{"formula": "T′-La2CuO4", "sg": "I4/mmm", "case": "(103) surface, ending in half a plane of O over O and La", "xc": "DFT-r2SCAN", "moment within spheres of topmost atoms (Cu) [μB]": 0.44}